DFT results

crystal	symmetry	functional	remark	mixing energy relative to Fe$_3$Al$_2$Si$_3$ and Fe$_3$In$_2$Si$_3$ in the P$\bar{1}$ structure [meV atom⁻¹]
Fe$_6$AlIn$_3$Si$_6$	P1	MS2	doubtful: it includes the strain energy of another functional's geometry	-0.414
Fe$_3$AlInSi$_3$	P$\bar{1}$	r²SCAN	-	-10.97